Computed values

crystal & space group & case & method & remark & result \\
\hline
Ni$_{3}$ZnC & Pm-3m & aluminum incorporated on the zinc sublattice (AlZn), 1 out of 8 & MN15-L & - & N(E) within ~0.4 eV of E$_{F}$ 0.628 states/eV per atom \\
MgGeF4 & P1 & sheet, 2 layers & rVV10 & - & hole effective mass (harmonic mean over directions) 2.467 m0 \\
Mg$_{10}$LaPd$_{2}$ & P-1 & neutral hydrogen at an interstitial site (H$_\text{i}$), 26-atom supercell, elemental reference states & HSE06 & doubtful: it includes the strain energy of another functional's geometry & formation energy E$_{f}$ -0.22 eV \\
In$_{2}$Ge$_{2}$O$_{7}$ & Fd-3m & - & MACE-MPA-0 (machine-learned potential) & - & heat of formation -1.77 eV/atom \\